ωB97X-D3(BJ) predicts that the pre-reaction complex of the gas-phase insertion Ta(CH3)3Cl2 + SiHCl → Ta(SiHClCH3)(CH3)2Cl2 (multiplicity: singlet) has a Ta–C distance (bond broken in the reaction) of 2.17 angstrom, a Mayer bond order (MBO) of the Ta–C bond cleaved during the reaction of 1.12, a r(Ta–Si) for the bond made in the reaction of 3.20 angstrom, a Ta-Si MBO (bond formed on reaction) of 0.21, a r(Si–C) for the bond made in the reaction of 3.24 angstrom and a Si-C MBO (bond formed on reaction) of 0.02.